Simulation summary

We ran HSE06 on Pb2Pa2O7 [Cmmm] and found that its high-frequency relative permittivity is 5.23, its frequency of the lowest-lying optic mode at the zone centre is 58 cm⁻¹ and its wavenumber of the highest vibrational mode at the Brillouin zone center with TO–LO splitting is 697 cm⁻¹.

When ordered In0.5Al0.5Sb [No. 115] is calculated with HSEsol, the high-frequency relative permittivity is 11.42, the frequency of the lowest-lying optic mode at the zone centre is 55 cm⁻¹ and the wavenumber of the highest vibrational mode at the Brillouin zone center with TO–LO splitting is 329 cm⁻¹.

When zinc diazide [No. 5] is calculated with r²SCAN, the high-frequency relative permittivity is 2.92, the frequency of the lowest-lying optic mode at the zone centre is 54 cm⁻¹, the wavenumber of the highest vibrational mode at the Brillouin zone center with TO–LO splitting is 2291 cm⁻¹ and the mean polar phonon frequency is 109 cm⁻¹.

When cesium gallium sulfide (CsGaS3) [No. 14] is calculated with r²SCAN, the high-frequency relative permittivity is 3.70, the frequency of the lowest-lying optic mode at the zone centre is 23 cm⁻¹, the wavenumber of the highest vibrational mode at the Brillouin zone center with TO–LO splitting is 491 cm⁻¹ and the mean polar phonon frequency is 43 cm⁻¹.

We ran r2SCANh on erbium copper oxide (ErCuO2) [No. 166] and found that its high-frequency relative permittivity is 4.35, its frequency of the lowest-lying optic mode at the zone centre is 117 cm⁻¹ and its wavenumber of the highest vibrational mode at the Brillouin zone center with TO–LO splitting is 734 cm⁻¹.

When Al1 Ni1 O6 Te1 [No. 7] is calculated with HSE06, on the structure from r2SCAN+U, the high-frequency relative permittivity is 5.06.

When barium lanthanum zinc oxide (BaLa2ZnO5) [No. 140] is calculated with HSE06, the high-frequency relative permittivity is 4.16, the frequency of the lowest-lying optic mode at the zone centre is 62 cm⁻¹ and the wavenumber of the highest vibrational mode at the Brillouin zone center with TO–LO splitting is 636 cm⁻¹.

We ran HSEsol on Cd1 In1 Sb1 Te1 [No. 160] and found that its high-frequency relative permittivity is 10.17, its frequency of the lowest-lying optic mode at the zone centre is 32 cm⁻¹ and its wavenumber of the highest vibrational mode at the Brillouin zone center with TO–LO splitting is 196 cm⁻¹.

When ordered Mg0.75Hg0.25Te [No. 215] is calculated with HSEsol, the high-frequency relative permittivity is 6.15, the frequency of the lowest-lying optic mode at the zone centre is 35 cm⁻¹ and the wavenumber of the highest vibrational mode at the Brillouin zone center with TO–LO splitting is 286 cm⁻¹.

When cesium zinc titanium sulfide (Cs2ZnTiS4) [No. 70] is calculated with HSEsol, the high-frequency relative permittivity is 3.69, the frequency of the lowest-lying optic mode at the zone centre is 19 cm⁻¹ and the wavenumber of the highest vibrational mode at the Brillouin zone center with TO–LO splitting is 484 cm⁻¹.

We ran r²SCAN on Ge1 Hf3 O8 [No. 121] and found that its high-frequency relative permittivity is 4.52, its minimum optical vibrational frequency is 89 cm⁻¹ and its wavenumber of the highest vibrational mode at the Brillouin zone center with TO–LO splitting is 795 cm⁻¹.

When lithium barium titanium oxide (Li2Ba6Ti16O39) [No. 12] is calculated with r2SCANh, the high-frequency relative permittivity is 4.61, the frequency of the lowest-lying optic mode at the zone centre is 58 cm⁻¹ and the wavenumber of the highest vibrational mode at the Brillouin zone center with TO–LO splitting is 927 cm⁻¹.